Formula & Space group & System & Method & Remark & Surface energy relative to the bulk and H2 molecules [J/m²] \\
\hline
Sn2Ge3 (tin germanide) & C2/m & (100) surface, 18.7 Å film, hydrogen-capped & DFT (PBE) & - & 0.443 \\
R8 germanium (11-20) & - & 17.5 Å film, hydrogen-capped & DFT (PBE) & - & 0.483 \\
GeSiSn2 (001) & C2/m & 22.5 Å film, hydrogen-capped & DFT (PBE) & - & 0.710 \\
2H-silicon carbide (11-20) & P6_3mc & 7.7 Å film, hydrogen-capped & PET-OMAD-S (machine-learned potential) & - & -0.025 \\
carbon (C) & Fd-3m & (110) surface, 7.5 Å film, hydrogen-capped & PET-OMat-S (machine-learned potential) & - & -0.991 \\
SnGe (tin germanide) & P6_3mc & (10-10) surface, 7.4 Å film, hydrogen-capped & DFT-LDA & - & 0.328 \\
Ge2SiSn (010) & Fmm2 & 14.8 Å film, hydrogen-capped & PBE+D3 & doubtful: it includes the strain energy of another functional's geometry & 0.574 \\
Ge2Si (100) & Imma & 5.9 Å film, hydrogen-capped & DFT-LDA & doubtful: it includes the strain energy of another functional's geometry & 0.102 \\
2H-GeSi (11-20) & - & 5.9 Å film, hydrogen-capped & MACE-MPA-0 (machine-learned potential) & - & 0.175 \\
SnSi2Ge3 & P3m1 & (11-20) surface, 6.1 Å film, hydrogen-capped & DFT (PBEsol) & - & 0.242 \\
Ge2Si3Sn (11-20) & P3m1 & 8.1 Å film, hydrogen-capped & r2SCAN meta-GGA & - & 0.173 \\
2H-silicon (11-20) & - & 5.7 Å film, hydrogen-capped & MACE-MPA-0 (machine-learned potential) & - & 0.032 \\
SiSn (11-20) & P6_3mc & 8.5 Å film, hydrogen-capped & PET-OMAD-S (machine-learned potential) & - & 0.302 \\
GeSi2 (001) & C2/c & 9.7 Å film, hydrogen-capped & DFT (PBE) & - & 0.155 \\
GeSi3 & Pmn21 & (010) surface, 7.8 Å film, hydrogen-capped & PET-OMAD-S (machine-learned potential) & - & 0.222 \\
GeSi7 & Cmm2 & (010) surface, 14.2 Å film, hydrogen-capped & PET-OMat-S (machine-learned potential) & - & 0.351 \\
gray tin (tin) & - & (111) surface, 15.1 Å film, hydrogen-capped & DFT (PBEsol) & - & 0.397 \\
SnGe3 (tin germanide) & R3m & (11-20) surface, 4.2 Å film, hydrogen-capped & MACE-MPA-0 (machine-learned potential) & - & 0.289 \\
Ge5Si (100) & Imm2 & 8.0 Å film, hydrogen-capped & DFT-LDA & - & 0.144 \\
Ge3Si (11-20) & P3m1 & 6.0 Å film, hydrogen-capped & SCAN & doubtful: it includes the strain energy of another functional's geometry & 0.290 \\
GeSi2Sn (11-20) & R3m & 8.2 Å film, hydrogen-capped & PET-MAD-S 1.6 (machine-learned potential) & - & 0.241 \\